Simulation summary

We ran rVV10 on HfZrMoTe6 (No. 156) (remark: without LO-TO splitting) and found that its maximum zone-center phonon frequency (no LO-TO splitting) is 220 cm^-1.
We ran GGA-PBEsol on CdZn4Se5 (I-4m2) (on the lattice of MgZn4Se5) (remark: without LO-TO splitting) and found that its maximum zone-center phonon frequency (no LO-TO splitting) is 238 cm^-1.
When Al4P3As (P-4m2) (+1% biaxial strain in the (001) plane) is calculated with GFN1-xTB (tight binding) (remark: without LO-TO splitting), the maximum zone-center phonon frequency (no LO-TO splitting) is 412 cm^-1.
When Ba2CaSbBr2Cl (No. 123) (same cell size and shape as Sr2CaSbBr2Cl) is calculated with PET-OMAD-S (machine-learned potential) (remark: without LO-TO splitting), the maximum zone-center phonon frequency (no LO-TO splitting) is 190 cm^-1.
When In3GaP3Sb (No. 160) (under uniaxial strain of -1.5% in the [1-100] direction) is calculated with r²SCAN (remark: without LO-TO splitting), the maximum zone-center phonon frequency (no LO-TO splitting) is 354 cm^-1.
When KAuTe (No. 216) is calculated with r²SCAN (remark: without LO-TO splitting), the maximum zone-center phonon frequency (no LO-TO splitting) is 168 cm^-1.
We ran r²SCAN on B5N3PAs (Imm2) (+2.25% shear strain between [001] and [100]) (remark: without LO-TO splitting) and found that its maximum zone-center phonon frequency (no LO-TO splitting) is 1042 cm^-1.
When Hf4PtS6Se4 (No. 156) is calculated with PET-MAD-S 1.6+D3(BJ) (machine-learned potential) (remark: without LO-TO splitting), the maximum zone-center phonon frequency (no LO-TO splitting) is 323 cm^-1.
When Hf2Zr2CN3 (No. 47) is calculated with GGA-PBEsol (remark: without LO-TO splitting), the maximum zone-center phonon frequency (no LO-TO splitting) is 602 cm^-1.
We ran GGA-PBEsol on Nb3Rh (No. 225) (remark: without LO-TO splitting) and found that its maximum zone-center phonon frequency (no LO-TO splitting) is 227 cm^-1.
When Zn3Se2Te (Pmm2) is calculated with r²SCAN (remark: without LO-TO splitting), the maximum zone-center phonon frequency (no LO-TO splitting) is 227 cm^-1.
We ran SevenNet-l3i5 (machine-learned potential) on MgGe2S2Se (No. 71) (remark: without LO-TO splitting) and found that its maximum zone-center phonon frequency (no LO-TO splitting) is 212 cm^-1.
When LaCuSi3 (No. 107) is calculated with HSE12s (remark: without LO-TO splitting), the maximum zone-center phonon frequency (no LO-TO splitting) is 367 cm^-1.
We ran r²SCAN on zinc-blende AlP (F-43m) (+2.4% uniaxial strain along [111]) (remark: without LO-TO splitting) and found that its maximum zone-center phonon frequency (no LO-TO splitting) is 435 cm^-1. Experimentally, unstrained AlP (F-43m) has a zone-centre TO phonon of 54.3 meV.
When TaIrAuNi (No. 119) is calculated with HSE (remark: without LO-TO splitting), the maximum zone-center phonon frequency (no LO-TO splitting) is 202 cm^-1.
We ran HSE on TaNiSi (No. 216) (-1% biaxial strain parallel to (001)) (remark: without LO-TO splitting) and found that its maximum zone-center phonon frequency (no LO-TO splitting) is 324 cm^-1.